Calculated properties

Formula  Space group  System  Method  Remark  Result
reactant complex (RC) of Sn(N(CH3)2)4 + HCOOH → Sn(N(CH3)2)3(HCOO) + HN(CH3)2, a gas-phase protolysis  -  singlet  ωB97X-D3(BJ)  -  S_rel (298 K, 1 bar, separated reactants as zero) -151.5 J/(mol K); net Hirshfeld charge on the first reactant moiety 0.14 e
α-quartz germania  -  Mg_Ge center, net spin 4 μB at charge +2 and 3 μB at charge +1, in a metastable form at charge +2 and +1  HISS  the same atoms are lower as another defect; such values missed their lab check  photoluminescence linewidth at 0 K for recombination of a conduction-band electron with the defect in charge state +2 0.53 eV
Cl/Ge(001)-(2×1)  -  reaction GeCl2(g) + Cl* → GeCl3* (insertion in a surface bond) at a surface Sn atom next to Ge, 2.56 nm² cell  ωB97M-V//r²SCAN+rVV10 with a CCSD(T) cluster correction  not checked against measurements  Ea (relative to the adsorbed state) 0.44 eV; ETS relative to separated reactants 0.05 eV; activation energy for the back reaction 0.85 eV; ΔE‡_overall, largest rise from any state to a subsequent one 0.44 eV
CuAu-ordered GaAlAs2  P-4m2  Ir on Ga's site, an ordered alloy  G0W0 from r²SCAN + r²SCAN relaxation energies  spin-orbit coupling matters here, and is left out; less sure for a partly filled d or f shell; a charge may not be stable; not converged with the cell's size; not checked against measurements  transition level ε(2+/+) measured from the VBM 0.30 eV
bare Pd(111) surface  -  C atom (in C6H18N3Ti; bonded to 3 H and N; one of 6 alike) of the adsorbed product of the step Ti(NMe2)4 → Ti(NMe2)3* + NMe2*, coverage 0.95 per nm²  RPBE ΔSCF on r²SCAN+rVV10 geometries  not checked against measurements; the product may have lower forms  core-level C 1s binding-energy shift (relative to C bonded to 3 H and N in gaseous Ti(NMe2)4, a mean over 8 such atoms, after adding the adsorbate-free surface's work function) -0.44 eV
cubic Y2O3  Ia-3  Si migration by the interstitial mechanism, path: the lowest for long-range travel, charge 0  DFT (r2SCAN)  a rival form or path lies close; not checked against measurements  Em(ΔV/V0 = -1.5%, hydrostatic strain) 1.459 eV; Em(ΔV/V0 = +1.5%, hydrostatic strain) 1.420 eV; Em at -2% biaxial (001) in-plane strain, most favourable orientation 1.594 eV; Em at +2% biaxial (001) in-plane strain, most favourable orientation 1.355 eV; lowest migration barrier over all orientations with uniaxial stress along [110] giving -1% strain 1.494 eV; lowest migration barrier over all orientations with uniaxial stress along [110] giving +1% strain 1.433 eV
CuAu-I ordered In0.5Ga0.5As  P-4m2, #115  nearest-neighbor V_In–Si_In pair, In and Ga in alternate (001) planes (the real alloy is mostly random), charge -2, atom: As with 2 Ga at 2.45 Å and 1 In at 2.61 Å, 2.2 Å from the defect  r²SCAN ΔSCF  such values missed their lab check; one k-point can split like atoms by about 0.3 eV  binding-energy shift of the As 3d photoemission peak from its position in the defect-free material -0.95 eV; As 3d initial-state CLS vs. defect-free bulk -0.93 eV; screening contribution to the As 3d binding-energy shift with respect to the pristine crystal -0.02 eV
interstitial H near the interface of HfO2 on GaAs(110)  -  1.9 Å into the GaAs from interface 2, the lower (110) face of GaAs against HfO2, bonded to 1 As + 1 Ga at charge +1, bonded to 1 Ga at charge -1  HISS  one site in one model; a metastable level in HSE06; includes a wider rearrangement of the stack; not converged with the cell's size; the same calculation in HSE06 missed its lab check  Fermi level position above the GaAs VBM where the stable charge state changes between 0 and -1 0.20 eV